First-principles data

We ran r2SCAN on an O atom (bonded to 2 In and 1 Ga; 3.28 Å from the defect) at an O vacancy with one H 4.0 Å away (charge -1; as H on metal; the missing O was bonded to 2 In and 2 Zn; the metals nearest to the vacant site are Ga at 1.6 Å, In at 1.6 Å, Zn at 2.1 Å, Ga at 3.2 Å and Zn at 3.4 Å) in amorphous 3:1:1 indium-gallium-zinc oxide (remark: not checked against measurements; a learned potential made the glass; it may ionize in a larger cell; metals trap two of the electrons, and in HSE06 such forms are almost never as stable as charge +1; without the cell's charged background, about 0.2 eV higher per unit of positive charge; with the core hole its sign may differ) and found that its initial-state oxygen 1s core-electron binding energy minus its mean value in the film without defects is -0.23 eV and its change in the atom's initial-state O 1s binding energy on introducing the defect is -0.20 eV.

We ran r2SCAN on an O atom (bonded to 1 In and 2 Ga; to 2 In and 2 Ga without the defect; 3.07 Å from the defect) at an O vacancy with one H 2.3 Å away (charge -1; as H on metal; the missing O was bonded to 1 In, 2 Ga and 1 Zn; the metals nearest to the vacant site are Ga at 1.6 Å, In at 1.7 Å, Ga at 2.5 Å, Zn at 2.6 Å and In at 3.7 Å) in amorphous 1:2:1 indium-gallium-zinc oxide (remark: not checked against measurements; a learned potential made the glass; metals trap two of the electrons, and in HSE06 such forms are almost never as stable as charge +1; without the cell's charged background, about 0.2 eV higher per unit of positive charge; with the core hole its sign may differ) and found that its initial-state oxygen 1s core-electron binding energy minus its mean value in the film without defects is -0.31 eV and its change in the atom's initial-state O 1s binding energy on introducing the defect is -0.31 eV.

We ran r2SCAN on an O atom (bonded to 1 In, 1 Ga and 2 Zn; 2.58 Å from the defect) at an O vacancy holding one H (charge -1; as H on metal; the missing O was bonded to 1 In, 1 Ga and 1 Zn; nearest metals Ga at 1.8 Å, Zn at 1.9 Å, Zn at 2.5 Å, In at 2.7 Å and Ga at 3.6 Å) in amorphous In-Ga-Zn oxide (In:Ga:Zn = 2:1:2) (remark: not checked against measurements; a learned potential made the glass; it may ionize in a larger cell; metals trap two of the electrons, and in HSE06 such forms are almost never as stable as charge +1; without the cell's charged background, about 0.2 eV higher per unit of positive charge; with the core hole its sign may differ) and found that its initial-state oxygen 1s core-electron binding energy minus its mean value in the film without defects is -0.52 eV and its change in the atom's initial-state O 1s binding energy on introducing the defect is -0.31 eV.

We ran r2SCAN on an O atom (bonded to 3 In; 4.00 Å from the defect) at an O vacancy holding two H (charge +2; as one H on metal and a hydroxyl; the missing O was bonded to 3 In; nearest metals In at 2.0 Å, In at 2.3 Å, In at 2.7 Å, Zn at 2.8 Å and In at 3.5 Å) in a-In-Zn-O (cation ratio In:Zn = 5:1) (remark: not checked against measurements; a learned potential made the glass; without the cell's charged background, about 0.2 eV higher per unit of positive charge; with the core hole its sign may differ) and found that its initial-state oxygen 1s core-electron binding energy minus its mean value in the film without defects is 0.31 eV and its change in the atom's initial-state O 1s binding energy on introducing the defect is 0.25 eV.

We ran r2SCAN on an O atom (bonded to 1 In and 2 Ga; 3.49 Å from the defect) at interstitial H (charge -1; as H on metal; nearest metals In at 1.8 Å, In at 2.0 Å, Ga at 2.7 Å, Ga at 2.9 Å and Ga at 3.0 Å) in a-In-Ga-O (cation ratio In:Ga = 1:2) (remark: not checked against measurements; a learned potential made the glass; usually not the lowest form at this charge; without the cell's charged background, about 0.2 eV higher per unit of positive charge; with the core hole its sign may differ) and found that its initial-state oxygen 1s core-electron binding energy minus its mean value in the film without defects is -0.16 eV and its change in the atom's initial-state O 1s binding energy on introducing the defect is -0.55 eV.

When an O atom (bonded to 4 Zn; 2.92 Å from the defect) at interstitial H (charge -1; as a hydroxyl; nearest metals Zn at 2.3 Å, Zn at 2.4 Å, Zn at 2.6 Å, Ga at 2.6 Å and Zn at 2.6 Å) in a-Ga-Zn-O (cation ratio Ga:Zn = 1:5) is calculated with r2SCAN (remark: not checked against measurements; a learned potential made the glass; metals trap two of the electrons, and in HSE06 such forms are almost never as stable as charge +1; includes a lasting rearrangement of the glass; without the cell's charged background, about 0.2 eV higher per unit of positive charge; with the core hole its sign may differ), the initial-state oxygen 1s core-electron binding energy minus its mean value in the film without defects is -0.15 eV and the change in the atom's initial-state O 1s binding energy on introducing the defect is -0.01 eV.

When an O atom (bonded to 2 In and 1 Ga; 2.99 Å from the defect) at interstitial H (charge -1; as a hydroxyl; nearest metals Ga at 2.6 Å, In at 2.7 Å, In at 2.7 Å, In at 2.8 Å and Ga at 3.0 Å) in a-In-Ga-O (cation ratio In:Ga = 2:1) is calculated with r2SCAN (remark: not checked against measurements; a learned potential made the glass; it may ionize in a larger cell; metals trap two of the electrons, and in HSE06 such forms are almost never as stable as charge +1; without the cell's charged background, about 0.2 eV higher per unit of positive charge; with the core hole its sign may differ), the initial-state oxygen 1s core-electron binding energy minus its mean value in the film without defects is -0.09 eV and the change in the atom's initial-state O 1s binding energy on introducing the defect is -0.04 eV.

We ran r2SCAN on an O atom (bonded to 1 Ga and 2 Zn; 3.15 Å from the defect) at an O vacancy holding one H (charge +1; as H on metal; the missing O was bonded to 2 Ga and 1 Zn; nearest metals Ga at 1.7 Å, Zn at 3.0 Å, Ga at 3.0 Å, Ga at 3.2 Å and Ga at 3.5 Å) in a-Ga-Zn-O (cation ratio Ga:Zn = 2:1) (remark: not checked against measurements; a learned potential made the glass; includes a lasting rearrangement of the glass; without the cell's charged background, about 0.2 eV higher per unit of positive charge; with the core hole its sign may differ) and found that its initial-state oxygen 1s core-electron binding energy minus its mean value in the film without defects is -0.19 eV and its change in the atom's initial-state O 1s binding energy on introducing the defect is 0.60 eV.